| compound | symmetry | theory | remark | lattice-mediated part of the Pockels coefficient r13 [pm/V] | lattice-mediated part of the Pockels coefficient r51 [pm/V] |
|---|---|---|---|---|---|
| ordered AlAs₀.₅P₀.₅ | P4̄m2, No. 115 | r²SCAN | signs depend on the cell's orientation | 0.51 | 0.51 |